Crystal & Case & Functional & Remark & k_f,H/k_f,D at 125 °C & k_f,H/k_f,D at 400 °C & Deuterium kinetic isotope effect (k_H/k_D) for the backward reaction at 125 °C & Deuterium kinetic isotope effect (k_H/k_D) for the backward reaction at 400 °C \\
\hline
oxygen vacancy near the HfO2/Si(001) interface & 1.0 Å into the amorphous HfO2 from interface 2, the lower (001) face of Si against HfO2, total charge +1, reaction: H in the O vacancy → the vacancy + H on a nearby anion & r2SCAN + harmonic transition-state theory & one path at one site in one model; only H's modes are counted; no tunnelling; not checked against measurements & 1.9 & 1.6 & 4.4 & 2.6 \\